First-principles data

Crystal	Symmetry	System	Theory	Remark	Result
low-density a-InGaZnO4 (ρ = 4.75 g/cm³)	-	O atom (bonded to 2 In, 1 Ga and 1 Zn at 1.92 to 2.29 Å), defect-free, quenched sample 1	HSE06 on r2SCAN geometries	such values missed their lab check; a learned potential made the glass	quadrupole coupling C_Q of ¹⁷O -2.24 MHz
gas-phase reaction Zn(C2H5)(hfac) → Zn + CH3CH2OC(CF3)CHC(CF3)O	-	hfac: hexafluoroacetylacetonate	rev-vdW-DF2//PBE0-D3(BJ)	not checked against measurements	reaction enthalpy at 298 K 157.8 kJ/mol
HfSiO4	I41/amd	Bi on Hf's site, in its lowest form at each charge	r²SCAN	not checked against measurements	transition level above valence band (0/-1) 1.40 eV; pressure coefficient of the transition level's height above the valence band (0/-1) 38 meV/GPa; pressure coefficient of the transition level's depth below the conduction band (0/-1) -13 meV/GPa
gas-phase dissociative electron attachment e⁻ + TiF3(NMe2) → TiF3⁻ + NMe2	-	-	PBE0-D3(BJ)//ωB97X-D3(BJ)	not checked against measurements	thermochemical threshold energy at 0 K 2.19 eV
the reaction cyclo[CH(CH2CH3)CH2CH2CH2CH2CH2]* → cyclo[C(CH2CH3)CH2CH2CH2CH2CH2]* + H* on Mo(110)	-	-	harmonic transition-state theory on rev-vdW-DF2	this method missed its lab check on barriers	log10 of the forward rate constant in s⁻¹ (200 °C) 3.4; log10 of the forward rate constant in s⁻¹ (300 °C) 4.9; log10 of the forward rate constant in s⁻¹ (400 °C) 6.0; log10 of the backward rate constant in s⁻¹ (300 °C, per site at unit coverages) 3.8; log10 of the reaction probability per collision from the gas (300 °C) -4.3
electron ionization of gaseous C2H3Cl with neutral loss of CHCl to leave CH2⁺ and 2 free electrons	-	parent molecule: chloroethylene	PBE0-D3(BJ)//ωB97X-D3(BJ)	a ground state's spin is unsure	thermochemical threshold energy at 0 K 17.56 eV
aqueous cleavage of the Si-O bond of SiF-O at a corner of the cage Si4O6, whose other corners bear H (a cluster model of SiO2) by HF2⁻	-	3 further explicit waters, etchant at 1 mol/L, an alternative to the lowest path found, associative path	PBE0-D3(BJ)/SMD//B3LYP-D4	this method missed its lab check	Gibbs energy barrier at 25 °C (largest rise from the reactants or any minimum reached first) 37.7 kJ/mol
a free-standing (001) film of 6 cation layers cut from antipolar orthorhombic (Pbca) ZrO2	-	indexed on a 10.1 × 5.3 × 5.1 Å cell, at -3% biaxial strain, bare	r2SCAN+rVV10	not checked against measurements	mean cation Bader charge in cation layer 1 (counted from the surface, mean of both faces) 2.59 e; mean cation Bader charge in cation layer 2 (counted from the surface, mean of both faces) 2.67 e; mean cation Bader charge in cation layer 3 (counted from the surface, mean of both faces) 2.67 e
methyl-functionalized amorphous SiO2 (model of SiOCH) with 2.8 Si-CH3/nm² and 1.4 OH/nm²	-	bis(ethylcyclopentadienyl)ruthenium adsorbed on a full inhibitor layer of (dimethylamino)trimethylsilane (bound by SiMe3(NMe2) + H* → SiC3H9* + C2H7N; 0.7 per nm²), 1.45 nm² cell	r2SCAN+rVV10	one patch of a glass that a learned potential made; the slab may have a lower form	shortest distance from the molecule's C to the surface's H 2.61 Å; height of the precursor's Ru above the undisturbed layer's top heavy atom 0.3 Å; net Bader charge of the adsorbed molecule 0.01 e
amorphous HfO2 with 6.7 OH per 100 Å² of surface	-	reaction ethanedithiol → C2H5S2* + H* (by S-H scission; ethanedithiol = 1,2-ethanedithiol), 1.19 nm² cell, gas at 10 Pa	transition-state theory on r2SCAN+rVV10	this method missed its lab check on sticking probabilities; one patch of a glass that a learned potential made; with estimated vibrations	log10 of the prefactor of the reaction from the adsorbed state in s⁻¹ (250 °C) 12.5; log10 of the rate constant of the reaction from the adsorbed state in s⁻¹ (250 °C) 10.2
polar orthorhombic (Pca21) ZrO2 with Sc on 6.25% of the cation sites and Ta on 6.25% of the cation sites	-	stress-free, one quasi-random Zr28Sc2Ta2O64 cell, single domain, axis 1 the long one and 3 along the polarization as counted from fluorite	GGA-PBEsol	not checked against measurements	piezoelectric constant d33 -2.4 pm/V; piezoelectric constant d31 -2.9 pm/V; piezoelectric constant d32 -2.9 pm/V; piezoelectric constant d15 -3.5 pm/V; piezoelectric constant d24 9.6 pm/V; piezoelectric constant d33,f of a clamped film (along c) -4.24 pm/V
Br2 adsorbed on Si(100)-(2×1), with one H on each dimer atom	-	coverage 0.85 per nm², reacted: split into 2 × Br (on Si), 1 Br-Br bond opened	HSE06-D3//r2SCAN+rVV10	not checked against measurements; other products may be lower	reactive adsorption energy from the gas (negative if exothermic) -2.97 eV
one Ru atom on free-standing monolayer h-BN with a single B vacancy, at 6% biaxial tension	-	-	rev-vdW-DF2 on r2SCAN+rVV10 geometries	not checked against measurements; leaving the opening costs more	barrier to pass through the sheet from where it lands 0.59 eV
a-Al2O3 functionalized with OH at 7.2 groups/nm²	-	Si atom (bonded to 3 Cl and Si) of intact adsorbed Si2Cl6, coverage 0.90 per nm²	PBEsol ΔSCF on r2SCAN+rVV10 geometries	not checked against measurements; one small patch, and a learned potential made the glass; the surface is metastable, as it has a lower form; a bond of the surface opens	core-level Si 2p3/2 binding-energy shift (relative to Si bonded to 3 Cl and Si in gaseous Si2Cl6) -1.62 eV
a (100) superlattice of rutile TiO2 and GeO2	-	7 and 1 cation planes in turn, stress-free, space group P2/m, the ideal rutile cell's axes	LDA	the same calculation in r2SCAN+rVV10 missed its lab check; undoped rutile TiO2 comes out much too soft	soft-mode frequency along a 193 cm-1; soft-mode frequency along b 164 cm-1; soft-mode frequency along c 118 cm-1; soft-mode share of the ionic permittivity along a 0.49; soft-mode share of the ionic permittivity along b 0.83; soft-mode share of the ionic permittivity along c 0.39
clean (0001) facet of Ru	-	reaction Ta(NMe2)5 → C10H29N5Ta* + H* (by C-H scission; Ta(NMe2)5 = pentakis(dimethylamido)tantalum) at a full inhibitor layer of acetic acid (bound by AcOH → C2H3O2* + ½ H2; 7.6 per nm²), less one molecule per cell,, 1.57 nm² cell	r2SCAN+rVV10	not checked against measurements; a product has no bond to the surface, and might desorb	reaction energy (from the separated reactants to the adsorbed products) 0.20 eV